DFT results

r2SCAN gives an extra Na atom in amorphous Ta2O5 (charge +1, mean over cells) (remark: a learned potential made the glass) a Bader charge of Na (at the transition state of migration) of 0.87 e, a net spin moment (at the transition state of migration) of 0 μB, a distance from Na to its nearest atom (at the transition state of migration) of 2.08 Å and a strain energy of the glass (at the transition state of migration) of 0.81 eV.

r²SCAN+rVV10 predicts that one Na atom on free-standing monolayer 1H-MoS2 with one S vacancy in the top face, under 2% biaxial tensile strain (adatom site after deposition from below) has a Bader charge of Na of 0.91 e, a Hirshfeld moment of Na of 0.00 μB, a net spin moment of 1 μB and a shortest Na-S distance of 2.74 Å.

r2SCAN predicts that a Na_Cu center in CuAl2 (I4/mcm) has a Bader charge of Na of 0.69 e, a magnetic moment of Na of 0.0 μB, a relaxation volume of 15.3 Å³, a shortest Na-Cu distance of 2.44 Å and a shortest Na-Al distance of 2.74 Å.

r2SCAN gives an interstitial metal atom, Na, in organosilicate low-k dielectric (SiCOH) with [CH3]/[Si] = 2/3 (charge state +1, averaged over the lowest-energy site in each cell) (remark: the glass is a bond-switching model) a Bader charge of Na of 0.91 e and a net spin moment of 0 μB.